Compound & System & Functional & Remark & Result \\
\hline
Sn-doped, O-deficient polar orthorhombic Pca2_1 HfO$_2$ with Sn on 6.25% of cation sites and uncompensated vacancies on 3.12% of O sites & stress-free, Hf$_{30}$Sn$_2$O$_{62}$ SQS supercell, one configuration & PBEsol & not checked against measurements & lattice parameter a 5.248 Å; unit-cell dimension along the b axis 5.004 Å; unit-cell parameter c 5.063 Å \\
the gas-phase reaction SiPh(OMe)3 + NH3 → SiPh(NH2)(OMe)2 + MeOH & - & transition-state theory on PBE0-D3(BJ) & not checked against measurements; the barrier from the reactants' complex may be much higher & log10(k′/s⁻¹), with k′ the pseudo-first-order rate constant at 100 Pa co-reactant and 200 °C -11.1; log10(k′/s⁻¹), with k′ the pseudo-first-order rate constant at 100 Pa co-reactant and 300 °C -8.8; log10(k′/s⁻¹), with k′ the pseudo-first-order rate constant at 100 Pa co-reactant and 400 °C -7.2 \\
Zr$_2$Al$_2$O$_7$ (amorphous) & reaction Al-O + NH3 → Al-NH2 + H-O of one molecule with one Al-O bond, for cleavage of one 1.79 Å bond chosen for its low final-state energy, with attack on Al bound to 4 O and the leaving O bridging 2 Al and 1 Zr at 112° and 135° to the cleaved bond & r2SCAN+rVV10 & a learned potential made the glass; other bonds change too; the attacked bond doesn't fully break & zero-point contribution to the energy of reaction (referenced to the isolated molecule and pristine glass) 0.17 eV \\
β-phase Si$_3$N$_4$ (0001) surface with areal densities of 6.0 NH$_2$/nm² and 6.0 NH/nm² & band of the antisymmetric N-H stretch of hydrogen-bonded NH2 bonded to Si (the lower in wavenumber of 2 such; 3 modes per cell) at the reacting site after the step N-MoF5* + NH3 → N-MoF4(NH2)* + HF (earlier: MoF6 binds at N-H and loses F as HF; one surface proton had also moved), 1.5 nm² per periodic cell & r2SCAN+rVV10 & not checked against measurements; the product may have lower forms & infrared intensity I$_⊥$ (per cell, field perpendicular to the surface plane) 31 km/mol \\